Calculated properties

We ran DFT-r2SCAN on Hf3ZrO2 [Imma] and found that its volume is 15.6 Å³ per atom.
We ran DFT-PBEsol on LaCeCoNiN [Imma] and found that its mean distance from Ce to its 2 nearest neighbours is 2.414 Å.
We ran DFT-r2SCAN on the Nb$_\text{Ti}$ defect in TiOsRuSi [F-43m, No. 216] (12.5% Nb) and found that its calculated gap between filled and empty levels is 0.000 eV.
We ran r2SCAN+SOC on HfNb$_2$N(100) surface [P4/nmm, No. 129] (9.7 Å film) (remark: doubtful: it includes the strain energy of another functional's geometry) and found that its surface energy is 2.40 J/m².